Simulation summary

CuPbSb (No. 198) was studied in r2SCAN meta-GGA, where its V/N equals 23.9 Å³/atom. CsRb2Au3Sb2 (No. 166) was studied in PET-OMAD-S+D3(BJ) (machine-learned potential), where its G_H equals 11.01 GPa, its E_Hill equals 29.08 GPa, its elastic stiffness constant C11 equals 38.77 GPa, its elastic stiffness constant C12 equals 19.48 GPa, its elastic stiffness constant C13 equals 18.89 GPa and its elastic stiffness constant C33 equals 52.12 GPa. Within r2SCAN meta-GGA, LuGaAl2S6 (No. 160) (remark: without LO-TO splitting) is found to have an ω_max(Γ) of 540 1/cm. CdAl4As4S (No. 160) was studied in r2SCAN meta-GGA, where its Debye temperature derived from elastic moduli equals 361.2 K. Cu2STe (No. 115) was studied in DFT (PBEsol), where its ⟨ρλ⟩ (orientational average) equals 13.13 10⁻¹⁶ Ω m², its ab-plane ρ × λ equals 10.73 10⁻¹⁶ Ω m², its ρλ along the c-axis equals 23.73 10⁻¹⁶ Ω m², its ν (Hill average) equals 0.411, its longitudinal wave velocity of the polycrystalline aggregate equals 4.153 km s⁻¹ and its transverse acoustic velocity v_T in polycrystalline form equals 1.615 km s⁻¹. RbK4AgSb2 (R-3m) was studied in HSE06 hybrid DFT, where its theoretical minimum direct band gap equals 1.528 eV. Within DFT (PBEsol), Rb2AuInBr4 (No. 10) is found to have a transverse acoustic velocity v_T in polycrystalline form of 0.942 km s⁻¹ and a Debye temperature derived from elastic moduli of 94.14 K. Mg3ZnSTe3 (No. 25) was studied in DFT (PBEsol), where its average high-frequency dielectric constant equals 6.057 and its zero-frequency electronic refractive index (directional average) equals 2.461. Within r2SCAN meta-GGA, TiVW2N4 (No. 25) is found to have a near-Fermi-level density of states (DOS, window half-width ≈ 0.2 eV) of 0.318 states/eV per atom. Within DFT (PBEsol), Y4FeRuNi2 (No. 139) ((110)-plane biaxial strain: -0.75%) is found to have a V/N of 18.2 Å³/atom. LaCd2HgSi (No. 107) was studied in DFT (PBEsol), where its frequency of the lowest Γ-point optical mode (negative values denote imaginary frequencies) equals 56.02 1/cm. Within HSE06 hybrid DFT, MgTiIrGa (F-43m) (+1% uniaxial strain along [111]) is found to have a theoretical minimum direct band gap of 1.731 eV, a ΔE vs. the undeformed cell of 1.219 meV atom⁻¹ and a uniaxial stress (tension positive) of 2.740 GPa. Hf2MnRh (No. 123) was studied in r2SCAN meta-GGA, where its B_0 equals 189 GPa. Within HSE06 hybrid DFT, Pt2Mo-type MoNi2 (No. 71) is found to have a frequency of the lowest Γ-point optical mode (negative values denote imaginary frequencies) of 160.0 1/cm. AgBiSTe (No. 160) was studied in PET-OMAD-S (machine-learned potential), where its B_0 equals 58 GPa. Within DFT-LDA, VPdGe (No. 189) (remark: not the ground state) is found to have a theoretical band-gap energy of 0.00 eV.